## Zr, thin (10-11)-oriented layer, ~10 Å thick, outermost Zr replaced by Hf
r2SCAN results
density of states within about 0.2 eV of the Fermi level: 1.313 states/eV per atom

## orthorhombic NiGaS2Br2 [Pmm2], two-dimensional (2D) nanosheet, layer count 2
rVV10 results
mean distance to the nearest neighbour: 2.402 Å
height between the outermost atoms: 13.03 Å
mean spacing of the layers: 7.569 Å

## ScAl3N4 [Cm]
SevenNet-l3i5+D3(BJ) (machine-learned potential) results
energy of formation: -1.53 eV per atom

## monoclinic yttrium scandium aluminum nitride (YScAl4N6) [Cm], O_{N} (site 2 of 4), 1-in-18 replacement
PBE results
remark: doubtful: it includes the strain energy of another functional's geometry
substitution energy: -1.41 eV

## PbCdTe2 [R-3m]
PBE results
bulk modulus: 43 GPa

## orthorhombic tungsten molybdenum silicide (W3MoSi8) [Pmmm]
r2SCAN results
density of states within about 0.4 eV of the Fermi level: 0.104 states/eV per atom

## trigonal tantalum vanadium nitride (TaVN2) [P3], neutral Va_{V} (site 3 of 3), supercell of 36 atoms
LDA results
density of states within about 0.4 eV of the Fermi level: 0.267 states/eV per atom

## monoclinic In2Ga2AlP2As3 [Cm]
PBEsol results
energy of formation: -0.30 eV per atom

## CdHgSTe [P3m1], (11-20) surface, 4.4 Å film
PBEsol results
electron affinity: 3.75 eV

## AgSn2 [Fm-3m]
PBE results
computed band gap: 0.00 eV

## Hf3ZrO8 [Amm2], neutral O vacancy (site 3 of 6), 24-atom cell, from the pure elements
PBEsol results
defect formation energy: 6.09 eV

## 4H-Ge(0001) surface, H-passivated thin film, t = 19.7 Å
PBE results
electron affinity: 3.95 eV